FePb4 (P4/mcc) | r²SCAN (remark: doubtful) | V/N 27.6 Å3/atom